First-principles data

Nb2AsP [Cm], +1% uniaxial deformation along [100] | GGA-PBE | longest distance from Nb to its first shell of neighbours: 2.647 Å | mean transverse strain: -0.252 %
Al5Co4NbTi2 [Pm], biaxial ε∥ = -0.75%, (100) plane | GGA-PBEsol | longest distance from Nb to its first shell of neighbours: 2.745 Å | strain normal to the (100) plane: 0.698 %
Nb3TaN4 [Imm2] | GGA-PBEsol | longest distance from Nb to its first shell of neighbours: 2.204 Å
Nb5Ta3N8 [Imm2], -1.2% uniaxial deformation along [001] | GGA-PBE | longest distance from Nb to its first shell of neighbours: 2.228 Å | mean transverse strain: 0.290 %
ZrTi2NbSi8 [Pm], +1% uniaxial strain along [100] | r²SCAN | longest distance from Nb to its first shell of neighbours: 2.920 Å | mean transverse strain: -0.282 %
HfZrNb2O8 [Pm], +0.75% uniaxial strain along [001] | GGA-PBEsol | longest distance from Nb to its first shell of neighbours: 2.185 Å | mean transverse strain: -0.248 %
orthorhombic perovskite rubidium niobate, biaxial ε∥ = +1%, (001) plane | GGA-PBEsol | longest distance from Nb to its first shell of neighbours: 2.257 Å | strain normal to the (001) plane: -0.525 %
α-diniobium carbide [Pnma] | GGA-PBEsol | longest distance from Nb to its first shell of neighbours: 2.218 Å
Nb7TaN8 [Fmm2], -2% uniaxial deformation along [001] | GGA-PBEsol | longest distance from Nb to its first shell of neighbours: 2.220 Å | mean transverse strain: 0.469 %